Computed values

At the r2SCAN level, silver titanium sulfide (AgTi3S6) (P-31c) shows a ΔHf of -1.35 eV per atom.
At the optB86b-vdW level, potassium copper selenide (KCuSe) (P63/mmc) shows a ΔHf of -0.71 eV per atom.
At the r2SCAN level, Cs2P4O11 (C2) shows a ΔHf of -2.32 eV per atom.
According to r2SCAN+D4, (NO2)ClO4 (C2/c) has a ΔHf of 0.00 eV per atom. As measured, (NO2)ClO4 (C2/c) has a formation enthalpy of 8.7 kcal/mol (solid, 298 K).
According to r2SCAN, Ta3Nb4V (Im-3m) has a ΔHf of 0.02 eV per atom.
According to r2SCAN, ordered CsHgI2.5Br0.5 (P1) has a ΔHf of -0.98 eV per atom.
At the r2SCAN+rVV10 level, tantalum niobium oxide (TaNbO5) (Cc) shows a ΔHf of -3.03 eV per atom.
At the r2SCAN+rVV10 level, Ca2Bi2TeCl5 (P-3m1) shows a ΔHf of -1.87 eV per atom.
At the r2SCAN+rVV10 level, magnesium beryllium nitride (MgBe2N2) (I4/mcm) shows a ΔHf of -0.82 eV per atom.
At the r2SCAN level, lead iron oxide (Pb2Fe5O9) (P-3m1) shows a ΔHf of -1.49 eV per atom.
According to r2SCAN+D4, lutetium bismuth telluride (LuBiTe3) (P3m1) has a ΔHf of -0.89 eV per atom.
At the r2SCAN level, strontium calcium indium nitride (SrCaInN) (Cmcm) shows a ΔHf of -0.77 eV per atom.
At the r2SCAN+U level, Ca2Ni3F15 (R3) shows a ΔHf of -2.40 eV per atom.
According to r2SCAN+rVV10, TcO(SeO3) (C2/m) (nonmagnetic calculation) has a ΔHf of -1.15 eV per atom.
According to r2SCAN, tantalum vanadium carbide (Ta2VC2) (R3m) has a ΔHf of -0.63 eV per atom.
According to r2SCAN, potassium cobalt telluride (KCo2Te2) (I4/mmm) has a ΔHf of -0.36 eV per atom.